First-principles data

HSE06 run on Cu2 H3 K1 O10 Se2 (C2/m) (remark: doubtful) finished: calculated max. energy gap near EF = 3.889 eV